DFT results

- ordered LaPd2Zn1.5Hg0.5 (space group C222, orthorhombic): r²SCAN+SOC (remark: doubtful: it includes the strain energy of another functional's geometry) E_mix (ref. LaPd2Zn2 and LaPd2Hg2, both I4/mmm) 3.398 meV per atom